Calculated properties

Q: What does r2SCAN meta-GGA give for orthorhombic Ta2Nb3Mo (space group Cmmm, no. 65)?
A: The ħω_p is 6.69 eV, the Fermi-surface rms average of v_F is 5.09 ×10⁵ m/s, the ρλ is 6.07 ×10⁻¹⁶ Ω m², the min. plasma freq. is 6.20 eV, the highest plasma frequency ω_p in any direction is 7.59 eV and the ρ_0λ along the best axis is 4.84 ×10⁻¹⁶ Ω m².

Q: What does r2SCAN+rVV10 give for monoclinic KAcSnS4 (space group P21/m, no. 11)?
A: The density of states effective mass for electrons is 0.93 mₑ, the conduction-band effective DOS at 300 K is 2.2e+19 cm⁻³, the splitting between the lowest and second-lowest conduction bands is 0.11 eV, the effective mass of a hole (m*_h) is 0.73 mₑ, the density of states effective mass of holes is 1.8 mₑ and the effective density of states at the valence band edge at 300 K is 6.1e+19 cm⁻³.

Task: estimate the r2SCAN+U result for monoclinic Rb2CuCoCl6 (space group C2/m, no. 12).
Answer: EFG V_zz (Rb) 0.53 ×10²¹ V/m², rubidium electric field gradient (EFG) asymmetry parameter 0.03, Rb NQCC (absolute value) 1.70 MHz, highest ν_NQR(Rb) 0.851 MHz, EFG V_zz (Cu) -11.8 ×10²¹ V/m² and copper electric field gradient (EFG) asymmetry parameter 0.00

Q: What does r2SCAN meta-GGA give for Ca5Ag (space group C2/m)?
A: The EFG V_zz (Ag) is -7.17 ×10²¹ V/m² and the silver electric field gradient (EFG) asymmetry parameter is 0.09.

Task: estimate the r2SCAN meta-GGA result for orthorhombic CaYPdPt (space group Amm2, no. 38).
Answer: ħω_p 4.16 eV, Fermi-surface rms average of v_F 5.94 ×10⁵ m/s, ρλ 17.8 ×10⁻¹⁶ Ω m², min. plasma freq. 3.50 eV, highest plasma frequency ω_p in any direction 4.85 eV and ρ_0λ along the best axis 13.6 ×10⁻¹⁶ Ω m²

Task: estimate the r2SCAN+rVV10 result for monoclinic La4BiAs2Se (space group P2/m, no. 10).
Answer: C46 20.6 GPa

Task: estimate the r2SCAN meta-GGA result for monoclinic Sr2PdGa2 (space group C2/m, no. 12).
Answer: ε_2^inter(0.5 eV) 65, ε_2^inter(0.75 eV) 45, ε_2^inter(1 eV) 30, ε_2^inter(1.25 eV) 23, ε_2^inter(1.5 eV) 18 and ε_2^inter(2 eV) 13

Task: estimate the r2SCAN meta-GGA result for La2Ru2In3 (space group P-1).
Answer: E_form -0.46 eV atom⁻¹

Q: What does r2SCAN+rVV10 give for rhombohedral Y2PdTe (space group R3m, no. 160)?
A: The reflectance at 450 nm is 32 %, the reflectance at 550 nm is 22 %, the reflectance at 633 nm is 43 % and the reflectance at 650 nm is 46 %.

Q: What does r2SCAN meta-GGA give for tetragonal MgMnAu2 (space group P4/mmm, no. 123)?
A: The ε_2^inter(0.5 eV) is 85, the ε_2^inter(0.75 eV) is 65, the ε_2^inter(1 eV) is 31, the ε_2^inter(1.25 eV) is 18, the ε_2^inter(1.5 eV) is 13 and the ε_2^inter(2 eV) is 19.

Task: estimate the r2SCAN+rVV10 result for monoclinic Y6Si2AsTe3 (space group C2/m, no. 12).
Answer: centroid of the occupied As 4p PDOS (E_F = 0) -3.03 eV, Te 5s electron count per atom (filled states) 1.6, centroid of the occupied Te 5s PDOS (E_F = 0) -12.18 eV, Te 5p electron count per atom (filled states) 4.6 and centroid of the occupied Te 5p PDOS (E_F = 0) -3.81 eV

Q: What does r2SCAN+rVV10 give for cubic Rb2LiScBr6 (space group Fm-3m, no. 225)?
A: The electron band mass is 3.00 mₑ.